First-principles data

Compound, Space group, Theory, Static k value, experiment
SrPO₃F, "P2₁/c, monoclinic", r²SCAN, 7, -
K₂Ga₃, "I4/mmm, tetragonal", r²SCAN, 19, -
AgBi(SeO₄)₂, "I4̄, tetragonal", r²SCAN, 30, -
Mg₃TeSe₂, "Cc, monoclinic", r²SCAN and r²SCAN+rVV10, 7, -
Ca₃Ti₂O₇, "Imm2, orthorhombic", r²SCAN, 76, "Ca3Ti2O7 (Cmc21): static permittivity = 55 (ceramic, 298 K, at 1 MHz)"
Ba₃WO₆, "C2/m, monoclinic", r²SCAN, 28, -
CdInAsS, R3m, r²SCAN and r²SCAN+rVV10, 12, -
CuCrS₂, "R3m, rhombohedral", r²SCAN and PBEsol+U, 17, -
CaBi₂ZrO₆, "R3, rhombohedral", r²SCAN, 32, -
CaCd₂As₂, "P3̄m1, trigonal", r²SCAN, 22, -
aragonite CaCO₃, -, r²SCAN, 9, "static permittivity = 8.67 (aragonite, at 1 MHz)"
Zn₈Se₇S, "F4̄3m, cubic", r²SCAN, 9, -